crystal & symmetry & case & theory & remark & result \\
\hline
titanium nitride & Fm$\bar{3}$m & (111) face, 17.1 Å slab cleaved between layers 1.22 Å apart to expose N and Ti on opposite faces, positions optimized in the 1×1 cell, titanium lying 0.76 Å below the highest atom of the nitrogen face & DFT-r2SCAN & r2SCAN probably overstates the clean faces' magnetism & z − z$_{bulk}$ (z along the outward surface normal) 0.23 Å; lateral displacement relative to the bulk-terminated position 0.00 Å; QTAIM atomic charge 2.00 e; minimum Ti-N distance 1.887 Å; magnetic moment on the atom 0.00 μB \\
ruthenium & P6$_{3}$/mmc & open [1$\bar{1}$00] step on the (0001) surface, unreconstructed monolayer-high steps modeled by a (1 1 $\bar{2}$ 14) vicinal slab with 9.4 Å terraces, mean value for the two steps that alternate, site-averaged over Ru having 6 neighbors within a radius of 3.15 Å & DFT-PBEsol & - & atomic shift from the bulk-truncated position perpendicular to the vicinal plane (positive toward the vacuum) -0.16 Å; mean bond-length relaxation (d − d$_{bulk}$)/d$_{bulk}$ -3.2 %; occupied d-band center relative to the Fermi level -2.46 eV \\
tungsten disilicide & I4/mmm & (112) face, C11b structure type, 15.7 Å slab optimized with 1×1 in-plane periodicity, bulk cut between planes spaced 0.67 Å to expose silicon on each face, silicon atom 1.49 Å deeper than the outermost atom & DFT-r2SCAN & - & z − z$_{bulk}$ (z along the outward surface normal) -0.07 Å; lateral displacement relative to the bulk-terminated position 0.01 Å; QTAIM atomic charge -0.25 e; closest Si–Si separation 2.332 Å \\
MoSi2 & - & step along [1-11] on the (110) surface, C11b structure, unreconstructed, one layer high, from the vicinal (2 1 -1) surface with terraces 5.9 Å wide, lowest-energy edge termination in PBEsol at midway chemical potentials, whose least coordinated atom is Si with 5 neighbours, stoichiometric, for the Mo atom with 9 neighbours within 3.13 Å & DFT-PBEsol & - & atomic shift from the bulk-truncated position perpendicular to the vicinal plane (positive toward the vacuum) -0.03 Å; mean bond-length relaxation (d − d$_{bulk}$)/d$_{bulk}$ -0.5 %; occupied d-band center relative to the Fermi level -2.59 eV \\
ruthenium aluminide & Pm$\bar{3}$m & ledge along [1$\bar{1}$0] on the (110)-oriented surface, unreconstructed single-layer step, vicinal (3 3 $\bar{1}$) surface, terrace width 8.9 Å, most stable edge termination in PBEsol at mid-range chemical potentials, lowest-coordinated atom 7-fold Al, excess of 0.5 Al atoms per period relative to bulk plus terraces, for the 10-fold coordinated Ru atom (cutoff 3.09 Å) & DFT-PBEsol & - & atomic shift from the bulk-truncated position perpendicular to the vicinal plane (positive toward the vacuum) -0.04 Å; mean bond-length relaxation (d − d$_{bulk}$)/d$_{bulk}$ -0.7 %; occupied d-band center relative to the Fermi level -1.87 eV \\
rhodium & Fm$\bar{3}$m & close-packed step with a triangular microfacet (type B) between (111) terraces, unreconstructed monatomic step, vicinal (553) surface, terrace width 10.0 Å, averaged over Rh atoms with coordination number 9 (cutoff 3.20 Å) & DFT-PBEsol & - & atomic shift from the bulk-truncated position perpendicular to the vicinal plane (positive toward the vacuum) -0.05 Å; mean bond-length relaxation (d − d$_{bulk}$)/d$_{bulk}$ -0.9 %; occupied d-band center relative to the Fermi level -2.61 eV \\
TaN & P-6m2 & (11-20) surface, WC-type structure, 16.1 Å slab, relaxed in the 1×1 cell, cut between atomic planes 1.47 Å apart, with Ta and N outermost on both sides, for the N atom 0.06 Å below the outermost atom & DFT-r2SCAN & r2SCAN probably overstates the clean faces' magnetism & z − z$_{bulk}$ (z along the outward surface normal) -0.14 Å; lateral displacement relative to the bulk-terminated position 0.11 Å; QTAIM atomic charge -1.53 e; minimum N-Ta distance 2.065 Å; magnetic moment on the atom 0.01 μB \\
nickel disilicide & - & close-packed step with a triangular microfacet (type B) between (111) terraces, fluorite structure, unreconstructed, terrace ending in a whole Si-Ni-Si layer, one layer high, from the vicinal (553) surface with terraces 14.3 Å wide, third lowest-energy edge termination in PBEsol at midway chemical potentials, whose least coordinated atom is Si with 4 neighbours, with 1 more Si atom per period than the crystal and its terraces would have, for the Si atom with 9 neighbours within 2.80 Å & DFT-PBEsol & - & atomic shift from the bulk-truncated position perpendicular to the vicinal plane (positive toward the vacuum) 0.29 Å; mean bond-length relaxation (d − d$_{bulk}$)/d$_{bulk}$ 2.3 % \\
Al3Sc & Pm-3m & (100) surface, L12 structure, 16.3 Å slab, relaxed in the 1×1 cell, cut between atomic planes 2.04 Å apart, with Al and Sc outermost on one side and Al on the other, on the side cut with Al outermost, for the outermost Al atom & DFT-r2SCAN & - & z − z$_{bulk}$ (z along the outward surface normal) 0.06 Å; lateral displacement relative to the bulk-terminated position 0.00 Å; QTAIM atomic charge -0.18 e; closest Al–Al separation 2.887 Å \\
Al & Fm-3m & step along [010] on the (100) surface, unreconstructed, one layer high, from the vicinal (301) surface with terraces 6.0 Å wide, for the Al atom with 6 neighbours within 3.41 Å & DFT-PBEsol & - & atomic shift from the bulk-truncated position perpendicular to the vicinal plane (positive toward the vacuum) -0.15 Å; mean bond-length relaxation (d − d$_{bulk}$)/d$_{bulk}$ -2.5 % \\
copper & Fm$\bar{3}$m & open [11$\bar{2}$] step on the (111) surface, Cu atom coordinated by 6 atoms within 3.03 Å, non-reconstructed (243) vicinal with single-height steps separating terraces of width 7.6 Å & DFT-PBEsol & - & atomic shift from the bulk-truncated position perpendicular to the vicinal plane (positive toward the vacuum) -0.16 Å; mean bond-length relaxation (d − d$_{bulk}$)/d$_{bulk}$ -2.8 %; occupied d-band center relative to the Fermi level -2.34 eV \\
cobalt disilicide & - & open [11$\bar{2}$] step on the (111) surface, fluorite structure, unreconstructed, terrace ending in a whole Si-Co-Si layer, one layer high, from the vicinal (375) surface with terraces 9.4 Å wide, second lowest-energy edge termination in PBEsol at midway chemical potentials, whose least coordinated atom is Si with 5 neighbours, stoichiometric, for the Si atom with 9 neighbours within 2.76 Å & DFT-PBEsol & - & atomic shift from the bulk-truncated position perpendicular to the vicinal plane (positive toward the vacuum) -0.02 Å; mean bond-length relaxation (d − d$_{bulk}$)/d$_{bulk}$ -0.8 % \\
Ir & Fm-3m & step along [011] on the (100) surface, unreconstructed, one layer high, from the vicinal (7 -1 1) surface with terraces 9.5 Å wide, for the Ir atom with 10 neighbours within 3.25 Å & DFT-PBEsol & - & atomic shift from the bulk-truncated position perpendicular to the vicinal plane (positive toward the vacuum) 0.06 Å; mean bond-length relaxation (d − d$_{bulk}$)/d$_{bulk}$ -0.4 %; occupied d-band center relative to the Fermi level -3.38 eV \\
silicon & Fd$\bar{3}$m & (111) face, surface relaxed with 1×1 periodicity, 28.3 Å slab terminated at a 2.36 Å interplanar gap, Si lying 0.69 Å inward of the highest surface atom & DFT-r2SCAN & - & z − z$_{bulk}$ (z along the outward surface normal) 0.01 Å; lateral displacement relative to the bulk-terminated position 0.00 Å; QTAIM atomic charge 0.11 e; closest Si–Si separation 2.326 Å; magnetic moment on the atom 0.00 μB \\
nickel monoaluminide & Pm$\bar{3}$m & ledge along [001] on the (110)-oriented surface, unreconstructed single-layer step, vicinal (430) surface, terrace width 14.2 Å, most stable edge termination in PBEsol at mid-range chemical potentials, lowest-coordinated atom 8-fold Al, excess of 0.5 Al atoms per period relative to bulk plus terraces, averaged over the 10-fold coordinated Al atoms (cutoff 2.98 Å) & DFT-PBEsol & - & atomic shift from the bulk-truncated position perpendicular to the vicinal plane (positive toward the vacuum) 0.06 Å; mean bond-length relaxation (d − d$_{bulk}$)/d$_{bulk}$ 0.7 % \\
Al2O3 & R-3c & (10-10) surface, corundum-type structure, 12.4 Å slab, relaxed in the 1×1 cell, cut between atomic planes 1.15 Å apart, with O outermost on both sides, for the O atom 0.38 Å below the outermost atom & DFT-r2SCAN & may depend on the slab's thickness & z − z$_{bulk}$ (z along the outward surface normal) -0.01 Å; lateral displacement relative to the bulk-terminated position 0.09 Å; QTAIM atomic charge -1.64 e; minimum O-Al distance 1.719 Å \\
molybdenum & Im$\bar{3}$m & ledge along [001] on the (110)-oriented surface, Mo atom coordinated by 13 atoms within 3.25 Å, non-reconstructed (750) vicinal with single-height steps separating terraces of width 13.3 Å & DFT-PBEsol & - & atomic shift from the bulk-truncated position perpendicular to the vicinal plane (positive toward the vacuum) 0.04 Å; mean bond-length relaxation (d − d$_{bulk}$)/d$_{bulk}$ -0.6 %; occupied d-band center relative to the Fermi level -2.90 eV \\
TiAl3 & I4/mmm & (110) surface, D022 structure, 16.2 Å slab, relaxed in the 1×1 cell, cut between atomic planes 1.35 Å apart, with Al outermost on one side and Ti and Al on the other, on the side cut with Al outermost, for the outermost Al atom & DFT-r2SCAN & may depend on the slab's thickness; r2SCAN probably overstates the clean faces' magnetism & z − z$_{bulk}$ (z along the outward surface normal) -0.08 Å; lateral displacement relative to the bulk-terminated position 0.00 Å; QTAIM atomic charge -0.28 e; closest Al–Al separation 2.627 Å \\
tungsten & Im$\bar{3}$m & ledge along [001] on the (110)-oriented surface, W atom coordinated by 13 atoms within 3.28 Å, non-reconstructed (750) vicinal with single-height steps separating terraces of width 13.4 Å & DFT-PBEsol & - & atomic shift from the bulk-truncated position perpendicular to the vicinal plane (positive toward the vacuum) 0.01 Å; mean bond-length relaxation (d − d$_{bulk}$)/d$_{bulk}$ -0.7 %; occupied d-band center relative to the Fermi level -3.08 eV \\
tantalum & Im$\bar{3}$m & ledge along [1$\bar{1}$0] on the (110)-oriented surface, Ta atom coordinated by 9 atoms within 3.41 Å, non-reconstructed (5 5 $\bar{2}$) vicinal with single-height steps separating terraces of width 8.2 Å & DFT-PBEsol & - & atomic shift from the bulk-truncated position perpendicular to the vicinal plane (positive toward the vacuum) -0.15 Å; mean bond-length relaxation (d − d$_{bulk}$)/d$_{bulk}$ -2.1 %; occupied d-band center relative to the Fermi level -1.55 eV \\
zirconium carbide & Fm$\bar{3}$m & (110) face, Zr atom 0.04 Å beneath the outermost atom of a relaxed 1×1 slab, Zr–C-terminated on both sides, thickness 16.7 Å, interlayer spacing 1.67 Å at the cleavage plane & DFT-r2SCAN & - & z − z$_{bulk}$ (z along the outward surface normal) -0.13 Å; lateral displacement relative to the bulk-terminated position 0.00 Å; QTAIM atomic charge 1.81 e; minimum Zr-C distance 2.196 Å \\
RhAl & Pm-3m & (111) surface, 15.5 Å slab, relaxed in the 1×1 cell, cut between atomic planes 0.86 Å apart, with Al outermost on one side and Rh on the other, on the side cut with Rh outermost, for the Rh atom 1.59 Å below the outermost atom & DFT-r2SCAN & - & z − z$_{bulk}$ (z along the outward surface normal) -0.06 Å; lateral displacement relative to the bulk-terminated position 0.00 Å; QTAIM atomic charge -1.64 e; minimum Rh-Al distance 2.498 Å \\
gallium oxide & C2/m & ($\bar{1}$11) face, β-gallia-type structure, axes b < c < a, β = 104°, 16.1 Å slab, relaxed in the 1×1 cell, cut between atomic planes 0.30 Å apart, with O outermost on both sides, for the O atom 0.99 Å below the outermost atom & DFT-r2SCAN & - & z − z$_{bulk}$ (z along the outward surface normal) -0.07 Å; lateral displacement relative to the bulk-terminated position 0.10 Å; QTAIM atomic charge -1.27 e; minimum O-Ga distance 1.898 Å \\